Calculated properties

r2SCAN+rVV10//rev-vdW-DF2 predicts that CHOH(a) → COH(a) + H(a) on RhAl(110)-Al/Rh (remark: not checked against measurements) has a reaction energy for separately adsorbed reactants and products of -0.32 eV.
r2SCAN ΔSCF gives amorphous gallium zinc oxide with an atomic Ga:Zn ratio of 1:2 (pristine, quenched model 2) (remark: such values missed their lab check; a learned potential made the glass) an avg. O 1s − Ga 2p BE separation shift (sample minus β-Ga2O3 crystal) of -0.19 eV and a change in the average core-level separation E_b(O 1s) − E_b(Zn 2p) compared with the ZnO crystal of -0.35 eV.